Calculated properties

Gd2Zr2O7 (Fd-3m), (110) surface by r2SCAN -> surface energy 1.35 J/m²
tetragonal GaBe$_2$CuTe$_4$ (I-42m), temperature: 300 by PBEsol -> phonon contribution to the thermal conductivity along c at 300 K (Peierls–Boltzmann equation, GGA-PBEsol) 18.87 W/(m K)
ScNiB2 (Pnma) by r2SCAN -> cell volume per atom 10.3 Å³ per atom
rhombohedral Ni$_4$RbSb$_2$ (R-3m) by r2SCAN -> cell volume per atom 19.8 Å³ per atom
GdS2 (P21/c), temperature: 300, mass of: Gd, mass: 32.1 by Boltzmann equation in r2SCAN, with Gd's mass set to 32.1 -> mean phonon Γ/ω at 300 K (r2SCAN BTE, atomic mass of one species altered) 1.30 %, coherence fraction κ$_C$/(κ$_P$ + κ$_C$) at 300 K from r2SCAN BTE calculations with one element's mass modified 7.00 %, 4-phonon to total scattering rate ratio τ$_{4ph}$⁻¹/τ$_{tot}$⁻¹ for heat-carrying modes with one element's mass rescaled (phonon BTE, r2SCAN, 300 K) 8.0 %, Λ$_{50}$ at 300 K (phonon BTE, r2SCAN, mass of one element changed) 11.8 nm
tetragonal Zn$_2$SiSe$_4$ (I-42m) by phonons at Γ and the response to a field (r2SCAN+rVV10) -> static permittivity entered in the AMSET transport calculation 8.9, effective polar optical phonon energy 28 meV
rhombohedral AlZr$_6$O (R-3) by phonons alone in r2SCAN, at 300 K -> conduction-electron mean free path at 300 K calculated with r2SCAN plus any correction for spin-orbit interaction 1.9 nm, electron-phonon resistivity ρ$_e$-ph at T = 300 K 105.53 μΩ·cm
tetragonal Bi$_2$Sc$_2$BaO (P4/mmm) by r2SCAN+rVV10 -> κ-weighted median phonon MFP (r2SCAN, BTE, 300 K) 8.2 nm, 4-phonon to total scattering rate ratio for heat-carrying modes (phonon BTE, r2SCAN, 300 K) 11.9 %
cubic In$_3$O$_4$ (Fd-3m) by Boltzmann equation in r2SCAN -> mean relative phonon linewidth at 300 K (BTE, r2SCAN) 14.75 %
orthorhombic Ag$_3$Sc (Pmmn) by r2SCAN -> net spin moment 0.00 μB per atom
orthorhombic Gd$_3$SbO$_7$ (Cmcm) by r2SCAN -> cell volume per atom 13.7 Å³ per atom
monoclinic AgY$_2$S (P2$_1$/m), without spin polarization by r2SCAN -> ρ 5.58 g cm⁻³, cohesive energy (E$_{coh}$) 4.73 eV per atom, density of states at the Fermi energy 0.649 per eV per atom
ScCoGe (Pnma), gap: HSE06, wavelength: 365, period: 100, width: 30, height: 150 by PBEsol, with independent particles -> film refractive index at 365 nm 2.61, imaginary refractive index k of the film at 365 nm 2.16
orthorhombic IrLa$_2$O$_6$ (P2$_1$2$_1$2$_1$) by r2SCAN -> heat of formation -2.46 eV per atom
tetragonal AgBaO$_2$ (101) surface (P4/mmm) by r2SCAN -> surface energy 0.76 J/m²
β-plumbic oxide (100) surface by r2SCAN -> surface energy 0.95 J/m²